First-principles data

* Ru3Si (P4/mmm): DFT (r2SCAN) total magnetic moment per atom 0.00 μ_B/atom
* ZnAl2GeSb4 (I-42m): r²SCAN+rVV10 total magnetic moment per atom 0.00 μ_B/atom
* Sr7Zr(BO3)6 (R-3): DFT (r2SCAN) total magnetic moment per atom 0.00 μ_B/atom
* CuGaAl (F-43m): DFT (r2SCAN) total magnetic moment per atom 0.00 μ_B/atom
* Mg3WO6 (Ia-3): hybrid DFT (HSE06) total magnetic moment per atom 0.00 μ_B/atom
* LaTa2O5N (Pnma): hybrid DFT (HSE06) total magnetic moment per atom 0.00 μ_B/atom
* Ge3SbTe5 (P3m1): r²SCAN+rVV10 total magnetic moment per atom 0.00 μ_B/atom
* Zr4TiCN4 (I4/m): DFT (r2SCAN) total magnetic moment per atom 0.00 μ_B/atom
* Mg2ZnTeO6 (Pna2_1): r²SCAN+rVV10 total magnetic moment per atom 0.00 μ_B/atom
* Hf3C2O2 (R-3m): DFT (r2SCAN) total magnetic moment per atom 0.00 μ_B/atom
* CsNaF2 (Pnma): r²SCAN+rVV10 total magnetic moment per atom 0.00 μ_B/atom
* Sn12Ge11TeO48 (P2/m): B3LYP total magnetic moment per atom 0.00 μ_B/atom
* YN (Cmmm): DFT (r2SCAN) total magnetic moment per atom 0.00 μ_B/atom
* K2(NO2)(NO3) (Pmc2_1): DFT (r2SCAN) total magnetic moment per atom 0.00 μ_B/atom
* Sr2CdS2F2 (P4_2/nmc): DFT (r2SCAN) total magnetic moment per atom 0.00 μ_B/atom
* B2 MnNi (Pm-3m): DFT (r2SCAN) total magnetic moment per atom 2.40 μ_B/atom
* Cu2InAlSe3S (P1): r²SCAN+rVV10 total magnetic moment per atom 0.00 μ_B/atom
* TiSn4Ge3O12 (P-1): DFT (r2SCAN) total magnetic moment per atom 0.00 μ_B/atom
* VS (Pnma): BEEF-vdW total magnetic moment per atom 0.00 μ_B/atom
* VO(AsO4) (vanadyl arsenate) (P4/n): DFT (r2SCAN) total magnetic moment per atom 0.00 μ_B/atom
* Y3Be2B4 (P-3m1): r²SCAN+rVV10 (remark: the magnetic order is undecided) total magnetic moment per atom 0.05 μ_B/atom
* SrPd4Al (P4/mmm): DFT (r2SCAN) total magnetic moment per atom 0.00 μ_B/atom
* SmYO2Br2 (Pmma): DFT (r2SCAN) (remark: 4f moments left out) total magnetic moment per atom 0.00 μ_B/atom
* Cd14SnTe16 (Cm): r²SCAN+rVV10 total magnetic moment per atom 0.00 μ_B/atom